Computed values

We ran PBEsol on trigonal AlGa₂ScN₄ (No. 156) and found that its θD from the mean sound velocity is 581.2 K. Measurements on BaSi2 (Pnma) at ambient pressure find a Debye temperature of 260 K. When EuGe2-type BaSi₂ (at p = 0.5 GPa) is calculated with r²SCAN, the θD from the mean sound velocity is 353.0 K. When Ti3MoIr2 (Cmmm) is calculated with HISS, the θD from the mean sound velocity is 471.1 K. We ran r²SCAN on FeNiSi8 (Cmmm) and found that its θD from the mean sound velocity is 656.2 K. We ran r²SCAN on orthorhombic CdP₂ (No. 33) and found that its θD from the mean sound velocity is 315.6 K. When trigonal Zn₂HgMgS₄ (No. 156) is calculated with PBEsol, the θD from the mean sound velocity is 261.8 K. When rhombohedral AuCs₄RbP₂ (No. 166) is calculated with HSE03, the θD from the mean sound velocity is 112.2 K. We ran HSE12+SOC on hexagonal CdBaSe₂ (No. 194) and found that its θD from the mean sound velocity is 177.2 K. When tetragonal Ni₂PtHf (No. 123) is calculated with PBEsol, the θD from the mean sound velocity is 364.4 K. When orthorhombic SnCaO₃ (No. 63) is calculated with PBEsol, the θD from the mean sound velocity is 514.5 K. When CaLaS2 (P4/mmm) is calculated with PBEsol, the θD from the mean sound velocity is 366.7 K. When orthorhombic GaAu₂Y₂ (No. 65) is calculated with PBEsol, the θD from the mean sound velocity is 212.4 K. When MgHgS2 (R3m) is calculated with PBEsol, the θD from the mean sound velocity is 211.4 K. When tetragonal ZnAg₂Br₄ (No. 82) is calculated with HISS+SOC, the θD from the mean sound velocity is 112.8 K. When rhombohedral MoZn₃O₆ (No. 146) is calculated with PBEsol, the θD from the mean sound velocity is 356.5 K. We ran PBEsol on orthorhombic TiHg₂Se₂S₂ (No. 42) and found that its θD from the mean sound velocity is 148.2 K and its reciprocal of the direction-averaged inverse hole effective mass is 0.537 m_0.